{"formula": "TaCl5 on clean Mo(110)", "case": "molecular adsorption, coverage 0.89 nm⁻²", "xc": "vdW-DF2", "remark": "the same calculation in r2SCAN+rVV10 missed its lab check; at best metastable, as a reacted form is lower in r2SCAN+rVV10", "electronic adsorption energy ΔE_ads, exothermic negative [eV]": -2.67}
{"formula": "reaction Hf(GeH3)Cl3(g) → HfCl3(g) + GeH3(g)", "xc": "B2GP-PLYP-D3(BJ)//ωB97X-D3(BJ)", "remark": "not checked against measurements", "0 K bond dissociation energy [eV]": 2.77}
{"formula": "amorphous SiO2 with 4.1 OH per nm²", "case": "N atom (in C8H25N4Sn; bonded to 2 C and Sn; accepting an H bond from O) of reacted Sn(NMe2)4 (turned into C8H25N4Sn (with H from the slab, on O)), coverage 0.69 per nm²", "xc": "PBEsol ΔSCF on r2SCAN+rVV10 geometries", "remark": "its lab check passed, but had no case like this; one small patch, and a learned potential made the glass; the surface is metastable, as it has a lower form; other products may be lower", "N 1s core ionization energy (relative to the vacuum level of the surface with no adsorbate, calibrated using one experimental peak) [eV]": 404.48}
{"formula": "gas-phase ion-pair formation e⁻ + GeCl2(NCMe) → GeCl2⁻ + MeCN⁺ + e⁻", "case": "NCMe: acetonitrile", "xc": "PBE0-D3(BJ)//ωB97X-D3(BJ)", "remark": "not checked against measurements", "thermodynamic threshold (T = 0 K) [eV]": 10.80}
{"formula": "Al-site W in the Σ5 (310)/[001] symmetric tilt GB of RuAl with the CsCl structure", "case": "solute coverage 1.18 atoms/nm²", "xc": "PBEsol + Landauer transport", "remark": "the same calculation in r2SCAN missed its lab check on pure metals' clean boundaries; the solute hardly binds there; the solute's site lies off the boundary plane; may not be converged", "solute contribution to the specific grain boundary resistance [fΩ m²]": 0.040, "resistance–area product (RA) [fΩ m²]": 2.29, "electron reflection coefficient R (mean) [%]": 75.0, "Landauer G/A [×10¹⁵ S/m²]": 0.3277}
{"formula": "hexagonal aluminum nitride (AlN)", "sg": "P63mc, hexagonal", "case": "WZ, [0001] tension, other σij = 0", "xc": "PBEsol", "true stress at 1% elongation [GPa]": 3.17, "true stress at 2.5% elongation [GPa]": 8.13, "true stress at 5% elongation [GPa]": 16.5, "true stress at 7.5% elongation [GPa]": 24.6, "true stress at 10% elongation [GPa]": 31.8, "true stress at 12.5% elongation [GPa]": 37.4}
{"formula": "H/Si(001)-(2×1)", "case": "band of the bend of SiH bonded to Ge and two Si (2 modes per cell) at the reacting site after the step H* + H* → H2(g) (with one atom from each of two neighbouring top atoms that aren't dimerised (SiH-H and GeH-H); each site atom also has an outer H), 2.4 nm² supercell", "xc": "rev-vdW-DF2", "remark": "the product may have lower forms", "mean harmonic wavenumber weighted by IR intensity [cm^-1]": 592}
{"formula": "O(2×2)/Ru(0001) surface with hcp-site O at 1/4 ML coverage", "case": "F atom (bonded to B; one of 2 alike) of intact adsorbed BF3, adsorbed at an areal density of 0.99/nm²", "xc": "r2SCAN+rVV10", "F-B bond distance [angstrom]": 1.35, "height above the topmost non-hydrogen atom of the adsorbate-free surface [angstrom]": 2.1}
{"formula": "bare β-Si3N4(0001)", "case": "Al atom (bonded to 3 N of the surface) of reacted AlCl3 (split into Al (on N) and 3 × Cl (on Si)), coverage 0.67 per nm²", "xc": "r2SCAN ΔSCF on r2SCAN+rVV10 geometries", "remark": "not checked against measurements; the surface is metastable, as it has a lower form; other products may be lower", "Al 2p3/2 CLS relative to Al coordinated to 3 Cl in an isolated AlCl3 molecule [eV]": -1.93, "initial-state contribution to the Al 2p3/2 core-level shift relative to Al bonded to 3 Cl in gas-phase AlCl3 [eV]": -0.27, "screening contribution to the Al 2p3/2 binding energy shift with respect to Al bound to 3 Cl atoms in gaseous AlCl3 [eV]": -1.66}
{"formula": "neutral Cr atom interacting with a neutral Sb atom in vacuum", "case": "lowest-lying state found, unrestricted orbitals", "xc": "scalar-relativistic CCSD(T)", "remark": "unlike r2SCAN's", "N↑ − N↓ at 1.5 Å separation": 3}
{"formula": "monoclinic hafnium oxide", "case": "Ru_Hf defect, charge -3, spin 1/2, about C1 symmetry, nucleus: O with 3 Hf at 2.04 to 2.13 Å, 3.14 Å from the atom with the most spin", "xc": "DD-PBE0 on HSE06 geometries", "remark": "this charge is never the stable one", "a_iso(¹⁷O) [MHz]": -2.43, "¹⁷O anisotropic HFCC A_aniso (A∥ = A_iso + 2A_aniso) [MHz]": -0.59, "Voronoi atomic spin population ρ [electrons]": 0.005}
{"formula": "ZnInGaO4", "sg": "R3m", "case": "As on Ga's site, ordered model, neutral, 1e20 defects/cm³, averaged over directions", "xc": "r2SCAN + T-matrix and Boltzmann transport", "remark": "this method missed its lab check; the real, disordered material conducts heat much less well; rough, as an atom is too loosely held to be harmonic", "κph at T = 200 K [W/m-K]": 25.7, "κph at T = 400 K [W/m-K]": 12.6, "κph at T = 600 K [W/m-K]": 8.62}
{"formula": "gas-phase dissociative electron attachment e⁻ + HNMe2 → CH2NHMe + H⁻", "case": "parent molecule: dimethylamine", "xc": "ωB97M-V//ωB97X-D3(BJ)", "remark": "not checked against measurements", "thermodynamic threshold (T = 0 K) [eV]": 3.10}
{"formula": "atomic S adsorbed on hydroxylated α-Al2O3(0001), with 15.3 bridging OH per nm²", "case": "coverage 0.73 per nm²", "xc": "r2SCAN+rVV10", "net Bader charge of the adsorbate [e]": -0.21, "shift in the local vacuum level above the surface upon adsorption [eV]": 0.68, "adsorbate spin magnetic moment from Hirshfeld partitioning (absolute value) [μ_B]": 0.00}
{"formula": "the gas-phase oxidative addition Ir(acac)(CO) + H2O → IrH(acac)(OH)(CO)", "case": "acac: acetylacetonate", "xc": "ωB97X-D3(BJ)", "Hirshfeld atomic charge on iridium in reactant 1 [e]": 0.11, "bond distance d(O–H) (reactant 2, reacting bond) [angstrom]": 0.96, "O-H Mayer BO (reacting bond, reactant 2)": 1.00, "q_Hirshfeld(O) in reactant 2 [e]": -0.33}
{"formula": "B-niobium pentoxide", "case": "Si_i defect", "xc": "HSE06", "remark": "a lower state may be missing; this method missed its lab check on levels", "emission FWHM at 300 K for hole capture in charge state +3 [eV]": 0.72}
{"formula": "gas-phase reaction CH3C(CH2)NC(CH3)NCCH2 → CH3C(CH2)NCCH2 + CH2CNH", "xc": "r2SCAN-D4//PBE0-D3(BJ)", "remark": "the same calculation in ωB97M-V missed its lab check on main-group barriers", "Eyring activation enthalpy at 298 K (single step) [kJ/mol]": 215.5}
{"formula": "surface step MoF* + H* → Mo* + HF* over Si-terminated Mo3Si(110)", "xc": "harmonic transition-state theory on rev-vdW-DF2", "remark": "this method missed its lab check on barriers; the saddle is only one stage's, and another may be higher; DFT didn't follow the whole path", "log₁₀(k1/s⁻¹), forward step, per site with θ = 1 for each adsorbed reactant, T = 200 °C": -2.5, "log₁₀(k1/s⁻¹), forward step, per site with θ = 1 for each adsorbed reactant, T = 300 °C": 0.3, "log₁₀(k1/s⁻¹), forward step, per site with θ = 1 for each adsorbed reactant, T = 400 °C": 2.3, "log10 of the reverse reaction rate per site in s⁻¹ at unit coverages and 300 °C": 12.9}
{"formula": "gaseous AlHEt", "case": "name: ethylhydridoaluminium", "xc": "binary-encounter-Bethe (BEB) theory on Hartree-Fock orbitals with an ωB97M-V threshold", "remark": "not checked against measurements", "total electron ionization (EI) cross-section maximum [Å²]": 9.78, "peak position of the electron-impact ionization cross section [eV]": 62}
{"formula": "zinc-blende GeSi", "sg": "F-43m, cubic", "case": "Si_i defect, an ordered alloy, charge -1, spin 1/2, about C1 symmetry, nucleus: Si with 1 Si at 2.37 Å and 3 Ge at 2.41 to 2.42 Å, 2.92 Å from the atom with the most spin", "xc": "DD-PBE0 on HSE06 geometries", "remark": "the state is in doubt; probably depends on the cell's size", "Voronoi atomic spin population ρ [electrons]": 0.036}
{"formula": "polar dissociation of an isolated GeH2(NH2) molecule to GeH(NH2)⁺ and H⁻ by electron impact", "xc": "PBE0-D3(BJ)//ωB97X-D3(BJ)", "remark": "not checked against measurements", "thermodynamic threshold (T = 0 K) [eV]": 9.77}
{"formula": "neutral N atom interacting with a neutral In atom in vacuum", "case": "state: lowest found, energy reference: free atoms", "xc": "scalar-relativistic r2SCAN", "remark": "not checked against measurements", "two-body interaction energy at 1.6 Å separation [eV]": 1.210, "two-body interaction energy at 1.8 Å separation [eV]": -1.147, "two-body interaction energy at 2 Å separation [eV]": -1.753}
{"formula": "surface reaction CH3F* → CH3* + F* on the Si-terminated PtSi(011) surface (axes b < a < c)", "xc": "r2SCAN+rVV10//rev-vdW-DF2", "remark": "not checked against measurements", "ΔE_rxn (species adsorbed separately) [eV]": -3.73}
{"formula": "gaseous C2F3I", "case": "name: trifluoroiodoethylene", "xc": "ωB97M-V//ωB97X-D3(BJ)", "remark": "not checked against measurements", "adiabatic EA [eV]": 0.97, "E(neutral) − E(anion) at the anion's equilibrium geometry [eV]": 2.67}